Calculated properties

Within HSE06, a Si dangling bond (backed by one Ge, one O and one Si) with added NH2 near the interface of HfO2/SiO2 on Si0.5Ge0.5(001) strained to Si (0.6 Å below interface 1 on the Si₀.₅Ge₀.₅ side, top SiO₂/Si₀.₅Ge₀.₅(001) interface) (remark: one site in one model; the site was built around H, so may be tight; a lower structure may be missing; not checked against measurements) is found to have an energy of the passivation reaction with N₂ and H₂ molecules as atom reservoirs, Fermi level at the mid-gap of Si₀.₅Ge₀.₅, exothermic < 0 of -2.40 eV and a passivation reaction energy (negative if exothermic) from NH₃, releasing 1/2 H₂, Fermi level at mid-gap of Si₀.₅Ge₀.₅ of -1.29 eV.
Within HISS, an O-vacancy defect with NH added, near the a-SiO₂/a-InGaZnO₄ heterointerface (0.3 Å into the a-SiO₂ from interface 1) (remark: one site in one model; a nearby site is lower; a lower state of another sort isn't counted; the passivant doesn't stay bonded at the defect; includes a wider rearrangement of the stack; not checked against measurements) is found to have a passivation energy relative to N₂ and H₂ molecular reservoirs (negative = exothermic), EF at midgap of amorphous InGaZnO₄ of -0.66 eV and a passivation energy, NH₃ in and H₂ out, exothermic < 0, Fermi level at amorphous InGaZnO₄ mid-gap of 0.56 eV.